DFT results

GeNiPtSi in P4mm, #99
functional: PBEsol
lattice constant a: 3.360 Å
lattice parameter c: 4.856 Å
theoretical density: 10.73 g/cm^3
mean NN distance: 2.352 Å

AlInSb2 in F-43m, #216
functional: RPBE
calculated energy gap: 0.2 eV

PbSe5Sn4 in I4/mmm, #139
functional: PBE
atomic volume: 28 A^3/atom

hafnium titanate in P-4m2, #115
functional: PBE
remark: doubtful
conduction-band effective mass: 1.13 m0